Si-for-Hf substitution in a monoclinic HfO2(001) stack with TiN(111) electrodes on both sides, 2.4 Å from the electrode's outer plane at interface 1, at a site bonded to 6 O, 6.3×10¹³ per cm²; LAK (remark: one site in one model; the defect moves or rebonds away from this site); ΔN_Bader of the electrode due to the defect (positive for electrons gained): -0.13; atoms-in-molecules (AIM) net charge on the silicon atom: 1.59 e